Q: What does DFT-PBE give for CdMgSn2O6 (R3)?
A: The elastic stiffness constant C33 is 177.0 GPa, the elastic stiffness constant C44 is 41.92 GPa and the orientationally averaged effective hole mass (harmonic average) is 2.342 mₑ.

Task: estimate the DFT-PBE result for BaCaTiSnO6 (I-4) (on the lattice of SrCaTiSnO6).
Answer: mean NN distance 2.099 Å and average distance from the Ba site to its 12 nearest neighbors 2.832 Å